First-principles data

We ran r2SCAN on r2SCAN+rVV10 geometries on a surface Hf atom (bonded to 6 O, and to Cl of the adsorbate; 1.5 Å below the adsorbate-free surface's top heavy atom; one of 2 alike) beside reacted SiCl2 (split into ClSi (on Hf and O) and Cl (on Hf)) on surface-hydroxylated m-HfO2(-111) (2.3 OH_t and 2.3 OH_br per nm²) (surface coverage 0.76 nm⁻²) (remark: other products may be lower) and found that its Bader charge of Hf (ground state) is 2.65 e, its Bader charge of Hf (with the core hole, counting its charge) is 2.77 e and its range of the initial-state Hf 4f7/2 shifts over the like atoms (highest less lowest) is 0.18 eV.